Calculated properties

Q: What does DFT-HSE06 give for β-gallium(III) oxide?
A: The computed band gap is 4.11 eV.
As measured, it has a band gap of 4.8 eV (approximate).

Task: estimate the DFT-PBEsol result for BaAuGa2Si (I4mm, tetragonal).
Answer: ρλ perpendicular to the c-axis 14.29 10⁻¹⁶ Ω m², ρ0λ along c 27.00 10⁻¹⁶ Ω m², Poisson's ratio (Voigt–Reuss–Hill average) 0.315, polycrystalline longitudinal elastic wave velocity vl 3.773 km/s, polycrystalline transverse sound velocity 1.962 km/s and Debye temperature from elastic constants 235.9 K

Task: estimate the HSEsol result for In3Al2P2Sb3 (R3m) (-1.5% uniaxial strain along [1-100]).
Answer: strain energy 1.652 meV/atom and uniaxial stress (tension positive) -1.200 GPa

Task: estimate the DFT-PBEsol result for Y2PBi (P4/nmm, tetragonal) (remark: doubtful: the cell is unstable against strain in DFT).
Answer: elastic modulus C11 -107.0 GPa, elastic modulus C12 218.5 GPa, elastic modulus C13 31.83 GPa, elastic modulus C33 84.23 GPa and elastic modulus C44 4.84 GPa

Task: estimate the PET-MAD-S 1.6 (machine-learned potential) result for Mg2PbS3 (P-3m1, trigonal).
Answer: elastic modulus C44 47.76 GPa, Poisson's ratio (Voigt–Reuss–Hill average) 0.243, polycrystalline longitudinal elastic wave velocity vl 5.173 km/s, polycrystalline transverse sound velocity 3.013 km/s and Debye temperature from elastic constants 363.4 K

Task: estimate the MACE-MPA-0 (machine-learned potential) result for InAu2Bi (Pm, monoclinic) (remark: doubtful: it relaxed to a cell whose proportions differ from the given one's by over 8%; without LO-TO splitting).
Answer: ω_max(Γ) 105 cm^-1

Task: estimate the DFT-PBEsol result for CaGaAlSe2S2 (P21) (+0.8% biaxial strain in the (010) plane) (remark: doubtful).
Answer: orientationally averaged electronic relative permittivity εr,∞ 5.683 and mean long-wavelength refractive index 2.384

Task: estimate the MACE-MPA-0 (machine-learned potential) result for Ba2ZnO2Br2 (C2/m).
Answer: mean atomic volume 26.1 Å³ per atom

Q: What does SCAN+rVV10 give for Zr3S2Se2Te2 (C2/m)?
A: The mean atomic volume is 27.2 Å³ per atom.

Q: What does DFT-r2SCAN give for Y2Ga2AlN5 (R3m)?
A: The mean atomic volume is 13.8 Å³ per atom.

Q: What does DFT (LDA) give for sodium orthotantalate (C2/m, monoclinic)?
A: The E_form is -2.54 eV/atom.

Q: What does DFT-r2SCAN give for LiLuNiSn (F-43m)?
A: The CBM effective mass is 0.66 mₑ.